First-principles data

ωB97M-V//r²SCAN+rVV10 run on 5-fold site on the GaF3(01-12) surface, reaction Ga* + F* + iPrOH(g) → Ga(OiPr)* + HF(g) at a top Ga atom (originally bonded to 5 F), 2.01 nm² cell (remark: not checked against measurements) finished: reaction energy of the ligand's uptake = -0.36 eV
HSE06-D3(BJ)//r²SCAN+rVV10 run on m-HfO2(-111) fluorinated to 18.3 F per nm², reaction Hf* + F* + Si(CH3)3(OCH3)(g) → Hf(OCH3)* + SiF(CH3)3(g) at a top Hf atom (originally bonded to 6 F; already out on the surface, 6.3 Å from its lattice site), in a rebuilt form of the surface, 1.31 nm² cell (remark: not checked against measurements; includes a rearrangement of the surface; the surface has many rebuilt forms, and lower ones may exist; the surface is metastable, as it has a lower form) finished: reaction energy of the ligand's uptake = -0.44 eV